Within GGA-PBEsol, diffusion of the Si self-interstitial along the (112)[1-10] symmetric tilt grain boundary in C11b MoSi2 (remark: not checked against measurements) is found to have a segregation energy relative to the same defect in bulk MoSi2 (negative = favourable) of -4.10 eV.
Within PBEsol ΔSCF on r2SCAN geometries, Te_O in monoclinic HfO2 (charge +2, on the O site with 3 Hf at 2.04 to 2.14 Å, atom: Hf with 6 O at 2.02 to 2.44 Å and 1 Te at 2.60 Å, 2.5 Å from the defect) (remark: such values missed their lab check, which had only other elements; the frozen core may make Hf's shifts 10 to 20% too large; less sure, as charge may have moved towards the hole) is found to have a Hf 4f XPS chemical shift relative to the defect-free host of 0.06 eV.
the reactant complex of the gas-phase protolysis MoOCl3 + CH3CH(CH3)OH → MoO(CH3CH(CH3)O)Cl2 + HCl (doublet) was studied in r2SCAN-D4//ωB97X-D3(BJ) (remark: not checked against measurements), where its ΔH(298 K) relative to separated reactants equals -104.4 kJ/mol.
C on Si's site at the Si core of the Frank partial of vacancy type in SiC in P63mc (4H polytype, Burgers vector 1/4[0001], line along ⟨11-20⟩, fault plane (0001), lowest core structure found, one defect per 12.3 Å of line) was studied in HSE06 on r2SCAN geometries (remark: the same calculation in r2SCAN missed its lab check in Si), where its E_b to the dislocation (q = 0, E_b > 0 attractive) equals 1.70 eV.
Within PBEsol on HSE06 geometries, vanadium at an interstitial site in diamond-cubic Ge in Fd-3m (at the measured lattice, charge +2, spin 3/2, about Td symmetry, nucleus: Ge with 4 Ge at 2.44 to 2.52 Å and 1 V at 2.58 Å, 2.58 Å from the atom with the most spin, mean of 4 alike) (remark: the isotropic part lacks core polarization) is found to have a ⁷³Ge isotropic HF parameter a of 3.32 MHz and a ⁷³Ge axial hyperfine parameter b (defined by A∥ = a + 2b) of 0.14 MHz.
Within RPBE//r2SCAN+rVV10, the etch step F2(g) → F (on a further Ge) + F (on a further Si), with the surface's Ge-Si parted (the first reaction of F2 near the Si-Ge back bond of (*Ge)SiF3; once the site has reacted with 2 F2) on Si0.5Ge0.5(100)-(2×1), with one F on each dimer atom (near the site: one Ge atom starts bonded to Si at 2.36, Ge at 2.43, Ge at 2.44, Ge at 2.45 Å, 1.22 nm² cell) (remark: not checked against measurements; one random arrangement of the alloy) is found to have a ΔE_ads before reaction (negative if bound) of 0.12 eV and a reaction energy referenced to the separated reactants of -6.37 eV.
The reaction O-H* + AlH3(NMe3) → O-AlH2(NMe3)* + H2 (first ligand exchange) on α-cristobalite SiO2(101) at a hydroxyl coverage of 4.9 nm⁻² (one OH per silanol Si) (1.63 nm² cell) was studied in RPBE//r2SCAN+rVV10 (remark: not checked against measurements), where its ΔE_ads of the pre-reaction complex (negative when bound) equals -0.08 eV, its reaction energy with reactants and products at infinite separation equals -1.25 eV, its reaction energy from separated reactants to separated products at the most favorable site found equals -1.41 eV, its ΔE (separated reactants → adsorbed products, before desorption) equals -1.19 eV and its desorption energy of the gaseous byproduct equals -0.06 eV.
Within TASK, near-interface H interstitial in the o-HfO2(100)/a-Al2O3 stack (1.5 Å into the orthorhombic HfO2 from interface 1, bonded to 1 Hf + 1 O at charge +1, bonded to 2 Hf at charge -1) (remark: one site in one model; a metastable level in HSE06; the H stays a proton, with its electrons on the stack's own atoms; the same calculation in HSE06 missed its lab check) is found to have an E_t − E_V (+1/0, o-HfO2) of 5.08 eV and an E_t − E_V (0/-1, o-HfO2) of 1.77 eV.